Simulation summary

Formula & Space group & Theory & Remark & Highest Γ-point phonon frequency [cm⁻¹] \\
\hline
ordered TiVW$_{0.5}$Mo$_{0.5}$ & No. 12 & SevenNet-0 (machine-learned potential) & without LO-TO splitting & 205 \\
AlInN$_{3}$Sc & No. 156 & MACE-MPA-0+D3(BJ) (machine-learned potential) & without LO-TO splitting & 634 \\
ordered Ga$_{0.5}$Al$_{0.5}$As & No. 156 & DFT-PBEsol & without LO-TO splitting & 356 \\
BiBr$_{6}$CuK$_{2}$ & No. 225 & RPBE & without LO-TO splitting & 170 \\